crystal, symmetry, case, theory, result
ordered Cs1.5Na0.5S, P21/m, temperature: 300, r²SCAN+rVV10, lattice thermal conductivity in its best direction at 300 K by the Boltzmann equation in r2SCAN 0.89 W/(m K); mean lattice thermal conductivity with one isotope of each element at 300 K by the Boltzmann equation in r2SCAN 0.74 W/(m K); share of the heat-carrying phonons' scattering that is by four-phonon collisions at 300 K by the Boltzmann equation in r2SCAN 15.9 %; free path beyond which half of the heat is carried at 300 K by the Boltzmann equation in r2SCAN 11.3 nm; lattice thermal conductivity along a at 300 K by the Boltzmann equation in r2SCAN 0.67 W/(m K); lattice thermal conductivity along b at 300 K by the Boltzmann equation in r2SCAN 0.89 W/(m K)
HgZn2SeS2, Cmc21, -, r²SCAN+rVV10, lattice thermal conductivity in its best direction at 300 K by the Boltzmann equation in r2SCAN 2.49 W/(m K)
Mg2CdTeSe2, Cmc21, -, r2SCAN meta-GGA, lattice thermal conductivity in its best direction at 300 K by the Boltzmann equation in r2SCAN 5.58 W/(m K)
ordered Mg0.5Hg0.5Te, I-42d, temperature: 300, r2SCAN meta-GGA, lattice thermal conductivity in its best direction at 300 K by the Boltzmann equation in r2SCAN 0.80 W/(m K); mean lattice thermal conductivity with one isotope of each element at 300 K by the Boltzmann equation in r2SCAN 0.80 W/(m K); share of the heat-carrying phonons' scattering that is by four-phonon collisions at 300 K by the Boltzmann equation in r2SCAN 31.4 %; free path beyond which half of the heat is carried at 300 K by the Boltzmann equation in r2SCAN 45.9 nm; lattice thermal conductivity along a at 300 K by the Boltzmann equation in r2SCAN 0.79 W/(m K); lattice thermal conductivity along b at 300 K by the Boltzmann equation in r2SCAN 0.79 W/(m K)
Li4Ti3Sn2O12, C2/c, temperature: 300, r2SCAN meta-GGA, lattice thermal conductivity in its best direction at 300 K by the Boltzmann equation in r2SCAN 2.99 W/(m K); mean lattice thermal conductivity with one isotope of each element at 300 K by the Boltzmann equation in r2SCAN 2.58 W/(m K); share of the heat-carrying phonons' scattering that is by four-phonon collisions at 300 K by the Boltzmann equation in r2SCAN 18.5 %; free path beyond which half of the heat is carried at 300 K by the Boltzmann equation in r2SCAN 11.7 nm; lattice thermal conductivity along a at 300 K by the Boltzmann equation in r2SCAN 2.73 W/(m K); lattice thermal conductivity along b at 300 K by the Boltzmann equation in r2SCAN 2.57 W/(m K)
CaPtO3, Cmcm, -, r2SCAN meta-GGA, lattice thermal conductivity in its best direction at 300 K by the Boltzmann equation in r2SCAN 46.63 W/(m K); rise in the lattice thermal conductivity in r2SCAN at 300 K with one isotope of each element 1.48 %
CdSiP2, I-42d, -, r2SCAN meta-GGA, lattice thermal conductivity in its best direction at 300 K by the Boltzmann equation in r2SCAN 13.22 W/(m K)
Cd2SiS4, I-4, temperature: 300, r2SCAN meta-GGA, lattice thermal conductivity in its best direction at 300 K by the Boltzmann equation in r2SCAN 5.08 W/(m K); mean lattice thermal conductivity with one isotope of each element at 300 K by the Boltzmann equation in r2SCAN 4.70 W/(m K); share of the heat-carrying phonons' scattering that is by four-phonon collisions at 300 K by the Boltzmann equation in r2SCAN 11.0 %; free path beyond which half of the heat is carried at 300 K by the Boltzmann equation in r2SCAN 131.2 nm; lattice thermal conductivity along a at 300 K by the Boltzmann equation in r2SCAN 5.08 W/(m K); lattice thermal conductivity along b at 300 K by the Boltzmann equation in r2SCAN 5.08 W/(m K)
zinc-blende CdS, F-43m, -, r2SCAN meta-GGA, lattice thermal conductivity in its best direction at 300 K by the Boltzmann equation in r2SCAN 15.20 W/(m K)
AgCdGaS3, Cm, -, r2SCAN meta-GGA, lattice thermal conductivity in its best direction at 300 K by the Boltzmann equation in r2SCAN 1.96 W/(m K)
Mg3CdS4, P-43m, -, r2SCAN meta-GGA, lattice thermal conductivity in its best direction at 300 K by the Boltzmann equation in r2SCAN 12.83 W/(m K)
ordered In0.75Al0.25Sb, P-43m, -, r2SCAN meta-GGA, lattice thermal conductivity in its best direction at 300 K by the Boltzmann equation in r2SCAN 12.79 W/(m K)
Na3LiWO5, P-1, -, r2SCAN meta-GGA, lattice thermal conductivity in its best direction at 300 K by the Boltzmann equation in r2SCAN 2.99 W/(m K)
fluorite CdF2, Fm-3m, -, r2SCAN meta-GGA, lattice thermal conductivity in its best direction at 300 K by the Boltzmann equation in r2SCAN 4.46 W/(m K)
zircon (ZrSiO4), -, -, r2SCAN meta-GGA, lattice thermal conductivity in its best direction at 300 K by the Boltzmann equation in r2SCAN 24.08 W/(m K)
Cu2GaBSe4, I-4, -, r2SCAN meta-GGA, lattice thermal conductivity in its best direction at 300 K by the Boltzmann equation in r2SCAN 5.65 W/(m K)